Calculated properties

Task: estimate the HSE06 result for WSi (#198).
Answer: lowest Γ-point phonon frequency excluding acoustic modes (imaginary reported as negative) 66.43 cm⁻¹

Q: What does MACE-MPA-0 (machine-learned potential) give for Zr3Ga (#223)?
A: The lowest Γ-point phonon frequency excluding acoustic modes (imaginary reported as negative) is 84.07 cm⁻¹.